First-principles data

According to r2SCAN+U, FeScO3 in P63/mmc has a field gradient Vzz (Fe) of -3.36 ×10²¹ V/m², a field gradient's asymmetry (Fe) of 0.50, a field gradient Vzz (Sc) of 4.91 ×10²¹ V/m², a field gradient's asymmetry (Sc) of 0.00, a quadrupole coupling size (Sc) of 26.1 MHz and a highest NQR line (Sc) of 5.60 MHz.

At the r2SCAN+U level, Cr2SnV3(PO4)6 in P1 shows a field gradient Vzz (Sn) of -4.36 ×10²¹ V/m² and a field gradient's asymmetry (Sn) of 0.59.